DFT results

Si<sub>4</sub>O<sub>5</sub>N<sub>2</sub>/Si(001), Si atom (bonded to 2 O at 1.63 Å and 2 Si at 2.32 to 2.36 Å; bonded to the added O; 1.1 Å into the Si from the interface) at a regular Si-Si bond with added O (charge 0; 0.9 Å into the Si from the interface) in a stack | HSE06 hybrid DFT (remark: one small model of the interface) | ground-state intrinsic atomic orbital (IAO) charge on the silicon atom: 1.06 e
La-doped HfO<sub>2</sub>/SiO<sub>2</sub> bilayer on the Si(001) substrate, Si atom (bonded to 2 O at 1.63 to 1.65 Å and 2 Si at 2.36 to 2.38 Å; bonded to the added O; 0.4 Å into the Si from the Si/SiO2 interface at the channel's lower face) at a Si dangling bond (backed by two Si and one O) with added OH (charge 0; 0.7 Å into the amorphous SiO2 from the Si/SiO2 interface at the channel's lower face) in a stack | HSE06 hybrid DFT (remark: one small model of the interface) | ground-state intrinsic atomic orbital (IAO) charge on the silicon atom: 1.09 e
SiO2 on Si(111), Si atom (bonded to 1 H at 1.59 Å and 3 Si at 2.33 to 2.34 Å; bonded to the added H; 7.4 Å into the Si from the interface) at interstitial H (charge +1; 9.0 Å into the Si from the interface) in a stack | HSE06 hybrid DFT (remark: one small model of the interface) | ground-state intrinsic atomic orbital (IAO) charge on the silicon atom: 0.22 e